* LiCa2AgCl6 (R3, rhombohedral), (0001) in-plane biaxial strain of -1%: AM05 (remark: doubtful) harmonic mean of the directional hole effective masses 3.615 m_e
* BaGeTeO6 (P-6c2): mBJ harmonic mean of the directional hole effective masses 1.998 m_e
* SnZnSe2 (P3m1, trigonal): rev-vdW-DF2 (remark: doubtful: the gap is so narrow that the bands may be inverted) harmonic mean of the directional hole effective masses 0.131 m_e
* As4SO7 (P-1), on the lattice of P4SO7: r²SCAN+D3(BJ) (remark: doubtful) harmonic mean of the directional hole effective masses 1.656 m_e
* ScNaSnS4 (Imma): AM05 harmonic mean of the directional hole effective masses 1.001 m_e
* CsLuCdSe3 (Cmcm): optB88-vdW harmonic mean of the directional hole effective masses 0.454 m_e
* Cs2KRbMg2Cd2Sb4 (Fmm2): r2SCAN harmonic mean of the directional hole effective masses 0.425 m_e
* BaCu2O2 (I4_1/amd, tetragonal), +2% uniaxial strain parallel to [100]: optB88-vdW harmonic mean of the directional hole effective masses 0.913 m_e
* YClAt2 (R3m, rhombohedral): rev-vdW-DF2 harmonic mean of the directional hole effective masses 0.456 m_e
* C6H4S4 (P2_1/c, monoclinic), at 3 GPa: r²SCAN+rVV10 harmonic mean of the directional hole effective masses 1.563 m_e
* HfO2 (Pmn2_1, orthorhombic): r2SCAN (remark: doubtful) harmonic mean of the directional hole effective masses 3.193 m_e
* PbP2O6 (P-31m, trigonal), at 7.5 GPa: PBEsol harmonic mean of the directional hole effective masses 0.539 m_e